Calculated properties

N6Ta5 in P63/mcm, neutral tantalum vacancy, the lowest of the inequivalent Ta sites, removed Ta referred to the pure element by r2SCAN meta-GGA (remark: not checked against measurements; the real crystal is probably full of vacancies, unlike this ideal one) -> formation enthalpy -0.21 eV
NbSi2 in P6222, neutral silicon vacancy, removed Si referred to the pure element by r2SCAN meta-GGA (remark: not checked against measurements) -> formation enthalpy 2.42 eV